{"compound": "amorphous InGaZnO4", "system": "O atom (bonded to 2 Ga and 1 Zn; to 1 Ga and 3 Zn without the defect; 2.66 Å from the defect) at interstitial H (charge -1; as H on metal; nearest metals Ga at 1.6 Å, Zn at 1.7 Å, In at 2.9 Å, Zn at 3.0 Å and Zn at 3.5 Å)", "method": "LAK on r²SCAN geometries", "remark": "such values missed their lab check; a learned potential made the glass; usually not the lowest form at this charge; includes a lasting rearrangement of the glass", "C_Q (e²qQ/h) of ¹⁷O [MHz]": 5.22}